Compound & Method & Shortest interfacial contact distance [Å] & Interfacial dipole shift [eV] \\
\hline
WC-type MoP(101̄0)/rutile CoF₂(100) interface, coincidence cell 4 & r²SCAN+rVV10 & 2.36 & -0.922 \\